DFT results

- Pt2NiPdSi2 [No. 115], 2 + 2 superlattice: LDA E_form -0.67 eV atom⁻¹
- cubic BaSnO3 [No. 221]: PBE (remark: doubtful: it includes the strain energy of another functional's geometry) E_form -2.17 eV atom⁻¹
- PdPtSi2 [P21/m], 3 + 3 superlattice: PET-MAD-S 1.6 (machine-learned potential) E_form -0.60 eV atom⁻¹
- MgSnO3 [No. 8]: PBE (remark: doubtful: it includes the strain energy of another functional's geometry) E_form -1.93 eV atom⁻¹
- Cu2AgIn [No. 123]: PBE+D4 E_form 0.04 eV atom⁻¹
- InTe, two-dimensional structure: PBE+D3(BJ) E_form -0.19 eV atom⁻¹
- AlW2 [Fmmm]: PET-OMat-S (machine-learned potential) E_form 0.01 eV atom⁻¹
- InGaO3 [R3c]: PBEsol E_form -1.79 eV atom⁻¹
- BaSrZr2O6 [No. 123], 1 + 1 superlattice: LAK (remark: doubtful: it includes the strain energy of another functional's geometry) E_form -3.63 eV atom⁻¹
- MnCdPI [P3m1]: PBE E_form -0.06 eV atom⁻¹
- Mg3Zn3S2Se4 [P-4m2], 1 + 1 superlattice: r²SCAN E_form -1.19 eV atom⁻¹
- AlBP2 [No. 156]: PBEsol E_form -0.20 eV atom⁻¹